Calculated properties

low-density amorphous InGaZnO4 (5.53 g/cm³), O atom (neighbours Ga at 1.86 Å (which has 4 O), Zn at 1.88 Å (4 O), Zn at 1.98 Å (4 O)), non-defective cell, melt-quench realization 5 | HSE06 ΔSCF on r2SCAN geometries (remark: not checked against measurements; a learned potential made the glass) | ΔBE(O 1s) relative to the O mean in the defect-free film: -0.19 eV